DFT results

Task: estimate the GGA-PBEsol result for a neutral Nb monovacancy in yttrium niobate (P2/c) (24-atom simulation cell).
Answer: net spin moment of the cell 5 μB

Task: estimate the GGA-PBEsol result for an Al substitutional on Si (site 3 of 3) in HfSiC2 (P3m1) (1 out of 9) (remark: doubtful).
Answer: net spin moment of the cell 0.500 μB and largest spin moment on one atom 0.038 μB

Q: What does HSE give for a P substitutional on Si (site 4 of 5) in Si5Ge3Sn2 (Cm) (1 out of 15) (remark: doubtful)?
A: The net spin moment of the cell is 0.500 μB and the largest spin moment on one atom is 0.027 μB.

Task: estimate the GGA-PBE result for a Mn substitutional on Al (site 2 of 2) in AlGaN2 (P3m1) (12.5% Mn doping, +2% biaxial strain in the (0001) plane).
Answer: net spin moment of the cell 4 μB and largest spin moment on one atom 3.033 μB

Task: estimate the PBE+D3(BJ) result for a neutral In monovacancy (next to 1 In, 1 S and 2 Te) in a sheet of In4TeSeS2 (32-atom simulation cell) (remark: doubtful: the moment doesn't fit the electron count, so bands are partly filled on this k-mesh).
Answer: net spin moment of the cell 0.506 μB and largest spin moment on one atom 0.100 μB

Q: What does GGA-PBEsol give for a neutral O vacancy (6-fold site) in hexagonal Gd2O3 (P-3m1) (30-atom cell)?
A: The net spin moment of the cell is 84 μB and the largest spin moment on one atom is 6.750 μB.

Q: What does HSEsol give for an I substitutional on Te (site 2 of 3) in MoVSTe3 (P3m1) (1 out of 12)?
A: The net spin moment of the cell is 5.403 μB and the largest spin moment on one atom is 1.785 μB.

Q: What does LDA give for a Si substitutional on B in calcite-type aluminum orthoborate (R-3c) (1 out of 8)?
A: The net spin moment of the cell is 1 μB and the largest spin moment on one atom is 0.425 μB.

Task: estimate the GGA-PBE result for a neutral Zr monovacancy in HZO (Pc) (24-atom simulation cell).
Answer: net spin moment of the cell 4 μB and largest spin moment on one atom 0.800 μB

Q: What does GGA-PBEsol give for Hg substituting for Y in Y2O3 (R-3c) (1 in 12)?
A: The net spin moment of the cell is 1 μB and the largest spin moment on one atom is 0.132 μB.

Q: What does GGA-PBEsol give for the neutral P self-interstitial in In4N3P (P-43m) (32-atom simulation cell) (remark: doubtful)?
A: The net spin moment of the cell is 0.180 μB and the largest spin moment on one atom is 0.010 μB.

Q: What does GGA-PBE give for an O substitutional on N in zinc-blende scandium nitride (1 out of 16)?
A: The net spin moment of the cell is 0.999 μB and the largest spin moment on one atom is 0.045 μB.

Task: estimate the LDA result for a neutral Ge monovacancy (site 1 of 5) in SnGe5N8 (Pm) (28-atom simulation cell).
Answer: net spin moment of the cell 3.999 μB and largest spin moment on one atom 0.642 μB

Task: estimate the PBE+D3(BJ) result for an As substitutional on Se in PtSnS3Se (P3m1) (at a (0001) biaxial strain of -0.8% (ordered structure's axes), site fraction 1/4) (remark: doubtful: the moment doesn't fit the electron count, so bands are partly filled on this k-mesh).
Answer: net spin moment of the cell 0.778 μB and largest spin moment on one atom 0.190 μB

Task: estimate the GGA-PBE result for a neutral Y monovacancy in yttrium nickelate (Pnma) (40-atom simulation cell).
Answer: net spin moment of the cell 5 μB and largest spin moment on one atom 0.578 μB

Q: What does HSEsol give for neutral Te on the Mn site in ZnMnTe2 (R3m) (28-atom simulation cell) (remark: not the ground state; doubtful: the run may have ended in a false, metastable or unconverged electronic or spin state)?
A: The net spin moment of the cell is 28 μB.

Q: What does GGA-PBE give for a Br substitutional on Se in Al2SeS (P-6m2) (1 out of 8) (remark: doubtful: the moment doesn't fit the electron count, so bands are partly filled on this k-mesh)?
A: The net spin moment of the cell is 0.864 μB and the largest spin moment on one atom is 0.042 μB.

Q: What does LDA give for neutral S on the Cu site in copper chromium disulfide (R3m) (28-atom simulation cell)?
A: The net spin moment of the cell is 20 μB and the largest spin moment on one atom is 3.070 μB.

Q: What does LDA give for an I substitutional on S in a sheet of molybdenum disulfide (7.14% I-doped) (remark: doubtful: the moment doesn't fit the electron count, so bands are partly filled on this k-mesh)?
A: The net spin moment of the cell is 0.850 μB and the largest spin moment on one atom is 0.166 μB.

Q: What does GGA-PBEsol give for an Al substitutional on Ge in CoMgGeO4 (Imma) (1 out of 4) (remark: doubtful)?
A: The net spin moment of the cell is 0.000 μB and the largest spin moment on one atom is 2.427 μB.

Task: estimate the PBE+U result for a Fe substitutional on Ga in gallium arsenide (P3m1) (1 out of 18) (remark: doubtful: the moment doesn't fit the electron count, so bands are partly filled on this k-mesh).
Answer: net spin moment of the cell 4.403 μB and largest spin moment on one atom 3.595 μB

Task: estimate the PBE+D3(BJ) result for a Pb substitutional on Sb in trigonal cesium antimony bromide (P-3m1) (1 out of 4) (remark: doubtful: the moment doesn't fit the electron count, so bands are partly filled on this k-mesh).
Answer: net spin moment of the cell 0.556 μB and largest spin moment on one atom 0.049 μB

Q: What does LDA+U give for Ni substituting for Cu in γ-CuBr (F-43m) (1 in 16)?
A: The net spin moment of the cell is 1 μB and the largest spin moment on one atom is 0.836 μB.

Task: estimate the PBE+U result for a neutral Cu monovacancy in CuNa3O2 (Ibam) (24-atom simulation cell).
Answer: net spin moment of the cell 1 μB and largest spin moment on one atom 0.237 μB

Q: What does r²SCAN give for a neutral Ta monovacancy (site 2 of 2) in Ta2YLaO8 (C2) (24-atom simulation cell)?
A: The net spin moment of the cell is 1 μB and the largest spin moment on one atom is 0.380 μB.

Task: estimate the GGA-PBEsol result for a Pb substitutional on Li (next to 4 Bi and 4 Li) in cubic lithium bismuthide (1 out of 24) (remark: doubtful).
Answer: net spin moment of the cell 0.327 μB and largest spin moment on one atom 0.012 μB

Task: estimate the mBJ result for a Pb substitutional on Na in rock-salt sodium fluoride (1 out of 16).
Answer: net spin moment of the cell 1 μB and largest spin moment on one atom 0.403 μB

Q: What does rev-vdW-DF2 give for a Br substitutional on S in Ga2SeS (P-6m2) (12.5% Br-doped) (remark: doubtful: the moment doesn't fit the electron count, so bands are partly filled on this k-mesh)?
A: The net spin moment of the cell is 0.667 μB and the largest spin moment on one atom is 0.047 μB.

Q: What does r2SCAN+rVV10 give for a Hg substitutional on Al in rhombohedral AlBiO3 (R3c) (1 out of 8)?
A: The net spin moment of the cell is 1 μB and the largest spin moment on one atom is 0.187 μB.

Q: What does PBE+D3 give for a neutral C monovacancy (site 7 of 8) in SiC4 (R3m) (40-atom simulation cell) (remark: doubtful)?
A: The net spin moment of the cell is 0.375 μB and the largest spin moment on one atom is 0.082 μB.

Q: What does GGA-PBEsol give for a Cd substitutional on Ga in GaScYN3 (P3m1) (1 out of 4) (remark: doubtful)?
A: The net spin moment of the cell is 0.328 μB and the largest spin moment on one atom is 0.033 μB.

Task: estimate the GGA-PBEsol result for a Ge substitutional on Sb (next to 4 Ga) in Ga3In3As4Sb2 (P3m1) (1 out of 6) (remark: doubtful).
Answer: net spin moment of the cell 0.142 μB and largest spin moment on one atom 0.008 μB